First-principles data

RPBE gives the (001) surface of Ti2RuAg2 in I4/mmm (slab: large) an adsorption energy of H by RPBE of 0.32 eV, an adsorption energy of CO by RPBE of -0.04 eV and an adsorption energy of H less that of CO by RPBE of 0.36 eV.
DFT (r2SCAN) gives Ba2Ge5Si3O18 in P-6 a formation energy of -2.46 eV/atom.
r²SCAN+U gives AlCoO3 in R-3, no. 148 a shear modulus of 161 GPa and a Young's modulus of 401 GPa.
DD-RSH-CAM with spin-orbit coupling predicts that HgLi2O4Si in Pmn2_1, no. 31 has a computed excess of the least direct gap over the band gap by DD-RSH-CAM of 0.59 eV.
hybrid DFT (HSE06) gives Ba2IrO5 in Pnma, no. 62 a computed least direct gap of 2.08 eV.
r²SCAN+rVV10 gives Cs6InAs3 in P21/m a computed band gap of 1.15 eV.
DFT (r2SCAN) predicts that As2CdMgSeSr2 in P6_3mc, no. 186 has a formation energy of -1.35 eV/atom.
PET-MAD corrected by r²SCAN, by classical dynamics predicts that Cu2Se in P43212 (element: Cu, temperature: 600, vacancies: 0) has a log tracer diffusion coefficient of Cu (or its upper limit) at 600 K in the perfect crystal of -5.14 log₁₀ of cm²/s and a log10 of Cu's ionic conductivity (or its upper limit) at 600 K in the perfect crystal, in dynamics under a potential corrected by DFT of 0.35 S/cm.
DFT (r2SCAN) gives FeGdMg11O36Si11 in Pm, no. 6 a volume of 8.4 Å³/atom.
DFT (r2SCAN) predicts that AlHf4Ta2N8 in I4/mmm has a bulk modulus of 281 GPa.
DFT (r2SCAN) gives ThAl4C4 in P2/m a density of 5.00 g/cm³, an energy above competing phases of 180 meV/atom and a cohesive energy of 5.80 eV/atom.
r²SCAN, against HSE06's band edges predicts that the oxygen vacancy in O7Y2Zr2 in Fd-3m, no. 227 has a O vacancy's donor level below the conduction-band bottom of 1.12 eV and a defect's deepest level, from the nearer band edge of 1.18 eV.
RPBE predicts that the (001) surface of Mo5Os4Ir15 in C2/m has an adsorption energy of whole N2 in RPBE of -0.37 eV.
DFT (PBEsol) predicts that B4GaInTi3 in Pmn2_1, no. 31 has a density of 5.76 g/cm³, an energy above competing phases of 57 meV/atom and a states at Fermi level of 0.43 per eV per atom.
r²SCAN+rVV10 predicts that Lu3Pd5 in Cmcm, no. 63 has a volume of 18.2 Å³/atom.
DFT (r2SCAN) gives MnMo2O12Sc2 (001) in Pbcn, no. 60 a surface energy of 0.52 J/m2.